Computed values

Formula; Symmetry; Case; Functional; Remark; Ionization energy [eV]
triclinic iron tetranitride; P1̄, #2; (110) surface, film 5.3 angstroms in thickness; HSE06; -; 5.73
Au2BrI; P42cm; sheet, 2 layers; r2SCAN+D3(BJ); doubtful; 4.49
monoclinic SnPbSSe; Pm, #6; 2D slab, 1-layer slab; rVV10; doubtful; 5.07
AlNaP₂Se₆; -; 2D slab; HISS; -; 7.15